Simulation summary

Q: What does r2SCAN-D4//ωB97X-D3(BJ) give for the CN⁺ + C2F5 + 2e⁻ fragmentation channel of gas-phase C2F5CN under electron impact (parent molecule: pentafluoropropionitrile)?
A: The thermochemical reaction threshold ΔE(0 K) is 18.42 eV.

Q: What does ωB97M-V//ωB97X-D3(BJ) give for the process Si(O)H2(g) + e⁻ → Si(O)H(g) + H⁺(g) + 2e⁻ (remark: not checked against measurements)?
A: The thermochemical reaction threshold ΔE(0 K) is 16.95 eV.

Task: estimate the B2GP-PLYP-D3(BJ)//ωB97X-D3(BJ) result for dissociative ionization of gas-phase AlCl(NH2) by electron impact to give Al(NH2)⁺ + Cl + 2e⁻ (remark: not checked against measurements).
Answer: thermochemical reaction threshold ΔE(0 K) 11.66 eV

Task: estimate the r2SCAN-D4//ωB97X-D3(BJ) result for the gas-phase dissociative ionization e⁻ + BiF5 → BiF4⁺ + F + 2 e⁻ (remark: not checked against measurements).
Answer: thermochemical reaction threshold ΔE(0 K) 13.90 eV

Task: estimate the ωB97M-V//ωB97X-D3(BJ) result for the gas-phase dissociative ionization e⁻ + i-C3F7 → CF3CCF3 + F⁺ + 2 e⁻ (parent molecule: heptafluoroisopropyl radical) (remark: not checked against measurements).
Answer: thermochemical reaction threshold ΔE(0 K) 22.62 eV

Q: What does B2GP-PLYP-D3(BJ)//ωB97X-D3(BJ) give for the gas-phase dissociative ionization e⁻ + GaMe3(OH2) → GaMe2(OH2) + CH3⁺ + 2 e⁻ (remark: not checked against measurements)?
A: The thermochemical reaction threshold ΔE(0 K) is 13.04 eV.

Task: estimate the PBE0-D3(BJ)//ωB97X-D3(BJ) result for dissociative electron attachment to gas-phase TiF4(CO) yielding F⁻ and TiF3(CO) (remark: not checked against measurements).
Answer: thermochemical reaction threshold ΔE(0 K) 2.11 eV

Q: What does ωB97M-V//ωB97X-D3(BJ) give for the gas-phase dissociative ionization e⁻ + HfCl2(NH2)2 → HfCl2(NH2)⁺ + NH2 + 2 e⁻ (remark: not checked against measurements)?
A: The thermochemical reaction threshold ΔE(0 K) is 11.72 eV.

Task: estimate the B2GP-PLYP-D3(BJ)//ωB97X-D3(BJ) result for the gas-phase fragmentation of GaH2(NiPr2) into separated NiPr2⁺ (isomerized) and GaH2⁻ ions by inelastic electron scattering (remark: not checked against measurements).
Answer: thermochemical reaction threshold ΔE(0 K) 7.47 eV

Q: What does ωB97M-V//ωB97X-D3(BJ) give for the gas-phase dissociative electron attachment e⁻ + SnCl3(NHtBu) → SnCl2(NHtBu) + Cl⁻ (remark: not checked against measurements)?
A: The thermochemical reaction threshold ΔE(0 K) is 0.02 eV.

Task: estimate the B2GP-PLYP-D3(BJ)//ωB97X-D3(BJ) result for the gas-phase ion-pair formation e⁻ + SiH3(vinyl) → SiH3⁻ + C2H3⁺ + e⁻ (remark: not checked against measurements).
Answer: thermochemical reaction threshold ΔE(0 K) 11.39 eV

Task: estimate the PBE0-D3(BJ)//ωB97X-D3(BJ) result for the gas-phase dissociative ionization e⁻ + ZrH2F2 → ZrH2F + F⁺ + 2 e⁻ (remark: not checked against measurements).
Answer: thermochemical reaction threshold ΔE(0 K) 24.20 eV